Within HSE06 on r2SCAN geometries, an O atom (bonded to 3 In; 3.01 Å from the defect) at an O vacancy holding one H (charge -1; as H on metal; the missing O was bonded to 3 In; nearest metals In at 1.9 Å, In at 2.0 Å, In at 2.4 Å, In at 2.7 Å and Zn at 4.0 Å) in non-crystalline In-Zn oxide of metal composition In:Zn = 5:1 (remark: such values missed their lab check; a learned potential made the glass; the structure isn't a minimum in HSE06; it may ionize in a larger cell; metals trap two of the electrons, and in HSE06 such forms are almost never as stable as charge +1) is found to have a nuclear quadrupole coupling constant C_Q of ¹⁷O of 4.54 MHz. Ni on Ti's site in TiC in Fm-3m was studied in r2SCAN (remark: not checked against measurements), where its defect formation energy of dissolved Ni, chemical potentials fixed by bulk Ni and bulk Ti equals 4.93 eV. Within rev-vdW-DF2, SiH2_ad → SiH_ad + H_ad on the (010) facet of ScSi terminated by both Sc and Si (axis lengths c < a < b) (remark: this method missed its lab check; the program warned about an electronic state; the barrier may be too low, as DFT didn't follow the whole path) is found to have an Ea from the adsorbed reactant of 0.20 eV. Within ωB97X-D3(BJ), gaseous LaEtCl2⁺ (doublet, cation of: dichloro(ethyl)lanthanum) is found to have a q_Hirshfeld(La) of 1.11 e, a sum of Hirshfeld atomic charges over the CH2CH3 ligand of 0.35 e, a charge on each chlorine atom by Hirshfeld partitioning of -0.23 e, an integrated spin density on the La atom (Hirshfeld partitioning) of 0.14, a Hirshfeld ρ_spin(C₂H₅) of 0.85 and a Hirshfeld spin population ρ_spin of each Cl of 0.01. Within TASK on r2SCAN geometries, c-Ge (Fd-3m) at a substitutional Al doping level of 2.0×10²⁰ cm⁻³ (atomic fraction 0.463%) (periodic dopants in charge state q = 0, undoped lattice parameters from r2SCAN, w/o SOC, CB edge taken as Ec(L)) (remark: not checked against measurements) is found to have a penetration of the Fermi level into the valence band of the impurity-free host with as many holes in a uniform negative background of 0.169 eV. the second transition state in the aqueous cleavage of the Si-N bond of Si(OH)3-NHBH2 (a cluster model of SiBN) by acid hydrolysis with H3O⁺ (3 further explicit waters, etchant at 1 mol/L, associative path; at this point: Si-N breaks and 2 H transfers) was studied in ωB97M-V/SMD//B3LYP-D4, where its WBI(Si–N_leaving) equals 0.33, its IAO charge on the central Si atom equals 1.88 e and its intrinsic atomic orbital (IAO) charge of the departing nitrogen equals -0.82 e. the gas-phase dissociative electron attachment e⁻ + WCl → W⁻ + Cl was studied in r2SCAN-D4//ωB97X-D3(BJ) (remark: not checked against measurements), where its thermochemical reaction threshold ΔE(0 K) equals 3.55 eV. the gas-phase reaction Al(CH3)3 + B(OH)(OSiH3)2 → Al(OB(OSiH3)2)(CH3)2 + CH4 (second reactant: a molecular model of boron's hydroxyl; surface modeled: silica) was studied in ωB97X-D3(BJ), where its d(Al-C) for the reacting bond of reactant 1 equals 1.96 Å, its Mayer bond order (MBO) of the reactive Al–C bond in the first reactant equals 1.05, its Hirshfeld charge of Al in the first reactant equals 0.59 e, its separation between the H and O atoms of the second reactant's reacting bond equals 0.96 Å and its Mayer bond order of the reacting H-O bond in the second reactant equals 0.91. Bis(tert-butylimido)bis(dimethylamido)molybdenum adsorbed on AlN(0001), with NH2 on three in four of the top Al atoms and NH3 on the rest (1.00 nm² cell) was studied in HSE06-D3(BJ)//r2SCAN+rVV10 (remark: not checked against measurements; crowded by its periodic images; the polar slab has an unscreened field), where its molecular E_ads, negative for exothermic adsorption equals -1.03 eV. Within r2SCAN+rVV10, an isolated slab with 8 metal-atom layers built from bulk ferroelectric Pca21 HfO2 in the (011) orientation (P ∥ c, 1 × (O → 2 F) per face, 37 Å² cell) (remark: not checked against measurements) is found to have an energy of the uncleaved crystal above the bulk monoclinic phase (space group P21/c) of 44.8 meV per cation. Within r2SCAN, Sn on Ta's site in theta-TaN in P-6m2 (remark: not checked against measurements) is found to have an algebraically smallest eigenvalue of Pij, the elastic dipole tensor (positive if the crystal expands) of 7.0 eV, a middle principal value of the elastic dipole tensor Pij (positive = expands the crystal) of 7.0 eV and a largest principal value of the elastic dipole tensor (positive for lattice expansion) of 16.9 eV. Within PBEsol on HSE06 geometries, a native O interstitial in m-ZrO2 (charge +1, spin 1/2, about C1 symmetry, nucleus: O with 3 Zr at 2.06 to 2.15 Å and 1 O at 2.32 Å, 2.32 Å from the atom with the most spin) (remark: this charge is never the stable one) is found to have an a_iso(¹⁷O) of -16.9 MHz, an axial component of the ¹⁷O hyperfine tensor, (A∥ − A_iso)/2 of -18.2 MHz, a ¹⁷O quadrupole coupling constant of 1.08 MHz and a spin-up minus spin-down electron count in the atom's Voronoi cell of 0.114 electrons. the gas-phase dissociative ionization e⁻ + ZnCl(hfac) → ZnCl + hfac⁺ (rearranged) + 2 e⁻ (hfac: hexafluoroacetylacetonato) was studied in PBE0-D3(BJ)//ωB97X-D3(BJ) (remark: not checked against measurements), where its thermochemical reaction threshold ΔE(0 K) equals 14.21 eV. Within r2SCAN+rVV10, a slab model of the monoclinic Hf0.5Zr0.5O2 (100) surface (P21/c, free-standing, 6 cation layers) (cations ordered in alternating Hf and Zr planes, 2 H2O per surface, in-plane cell area 27 Å²) (remark: not checked against measurements) is found to have a mean Bader charge of the cations in cation layer 1, counted inward from the surface and averaged over the two faces of 2.66 e, a mean Bader charge of the cations in cation layer 2, counted inward from the surface and averaged over the two faces of 2.66 e and a mean Bader charge of the cations in cation layer 3, counted inward from the surface and averaged over the two faces of 2.66 e. Within CCSD(T)//ωB97X-D3(BJ), the splitting of a free GeFBr3 molecule into neutral GeFBr2 and Br fragments (remark: not checked against measurements) is found to have a bond dissociation energy at 0 K of 3.20 eV. β-Ga2O3:H (C2/m, [H] = 6.3×10²⁰ cm⁻³, on 1.11% of O sites) (ordered array of neutral impurities, 3 nearest-neighbor Ga of which 1 tetrahedral, pure host's r2SCAN lattice, local symmetry Cs, spin-orbit coupling neglected) was studied in TASK on r2SCAN geometries (remark: not checked against measurements; another form is close in energy, and other methods may prefer it), where its energy shift of the top of the valence band on doping, with the cores of the host atoms lined up equals -0.017 eV, its retained spectral weight at the valence band maximum (VBM) equals 96 %, its hydrogen character of the valence band edge equals 0.0 %, its ΔE_CBM (doped minus undoped, host cores aligned) equals 0.032 eV, its spectral weight PKm(k) of the conduction band edge state equals 97 % and its H character at the bottom of the conduction band equals 0.6 %. an isolated system of one neutral nickel atom and one neutral gallium atom (lowest electronic state found, relative to the separated-atom limit) was studied in scalar-relativistic LDA (remark: not checked against measurements), where its interatomic potential at 0.25 Å equals 9013.0 eV, its interatomic potential at 0.3 Å equals 5864.7 eV, its interatomic potential at 0.35 Å equals 3997.2 eV, its interatomic potential at 0.4 Å equals 2683.5 eV, its interatomic potential at 0.45 Å equals 1852.1 eV and its interatomic potential at 0.5 Å equals 1319.4 eV. Li2PtH2 in Immm, #71 (r²SCAN geometry, a < b < c setting) was studied in LAK + Boltzmann transport with a constant mean free path (remark: not checked against measurements), where its Δρ⊥/ρ0 (orbital, averaged over three axes, Bλ = 100 T·nm) equals 0.86 %, its Δρ⊥/ρ0 (orbital, averaged over three axes, Bλ = 1000 T·nm) equals 26 %, its orbital Δρ/ρ (B ∥ I, three-axis average, Bℓ = 100 T nm) equals 0.84 % and its orbital Δρ/ρ (B ∥ I, three-axis average, Bℓ = 1000 T nm) equals 23 %. an isolated pair of neutral H and Pb atoms (lowest electronic state found, relative to the separate atoms) was studied in scalar-relativistic PBE0 (remark: not checked against measurements), where its interatomic potential at 0.3 Å equals 557.7 eV, its interatomic potential at 0.35 Å equals 387.1 eV and its interatomic potential at 0.4 Å equals 275.3 eV. Within optB88-vdW//r2SCAN+rVV10, an inhibitor layer of 1,3-diisopropylimidazol-2-ylidene (bound by IiPr → C9H15N2* + ½ H2) on Ru (0001), bare (cell footprint 1.57 nm²) (remark: r2SCAN+rVV10 missed its lab check on layers' densities and losses) is found to have an areal density at saturation (limit: no sites left, or further molecules bound more than 2.0 eV less strongly than the first) of 1.9 molecules per nm². A substitutional Cr impurity at the Ga site in InGaZnO4 in P2/m, #10 (ordered cation arrangement, net magnetization 1 μB (q = +2), 2 μB (q = +1)) was studied in r2SCAN (remark: such barriers missed their lab check, and real ones can be far lower), where its Eb,n (classical, CC diagram, q = +2 before capture) equals 0.20 eV. Within r2SCAN-D4//ωB97X-D3(BJ), gaseous RhBr3⁻ (quartet, anion of: rhodium tribromide) (remark: a ground state's spin is unsure) is found to have a ΔE_elec (doublet − quartet) of 0.13 eV. Within ωB97M(2)//PBE0-D3(BJ), the gas-phase reaction Ti(OMe)4 + NH3 → Ti(NH2)(OMe)3 + MeOH (remark: not checked against measurements) is found to have a reaction enthalpy at 298 K of 68.1 kJ mol⁻¹. the gas-phase reaction SiEt2 → SiEt + Et was studied in r2SCAN-D4//PBE0-D3(BJ), where its bond dissociation enthalpy (BDE) at 298 K equals 267.1 kJ mol⁻¹.